DFT results

At the PBE0-D3(BJ)/SMD//B3LYP-D4 level, the aqueous etch step in which HF breaks the Si-O bond of the Ti-silicate cluster Si(OH)3-OTi(OH)3 (explicit solvation by 3 further H2O, 1 mol dm⁻³ etchant, by an associative mechanism) (remark: this method missed its lab check; the metal has fewer neighbors than in many solids, so may react far more easily than its film; the metal may hold too few waters; forms with a further bridge, which can be much lower, were left out) shows a Gibbs energy barrier at 25 °C (largest rise from the reactants or any minimum reached first) of 44.7 kJ/mol and a log10 of the Eyring rate per bond in s⁻¹ (25 °C, 1 mol/L of etchant) of 5.0.
At the ωB97M-V/SMD//B3LYP-D4 level, the aqueous-phase reaction of HF2⁻ with Ge(GeH3)(OH)2-GeH3 (Ge cluster model) that breaks the Ge-Ge bond (explicit solvation by 6 further H2O, 1 mol dm⁻³ etchant, by an associative mechanism) (remark: this method missed its lab check; ωB97M-V's barriers for Ge and SiGe are far above those from measured etch rates) shows a Gibbs energy barrier at 25 °C (largest rise from the reactants or any minimum reached first) of 123.1 kJ/mol, a log10 of the Eyring rate per bond in s⁻¹ (25 °C, 1 mol/L of etchant) of -8.8 and a log10 of the second-order Eyring rate constant per bond in L mol⁻¹ s⁻¹ (25 °C, dilute limit) of -8.8.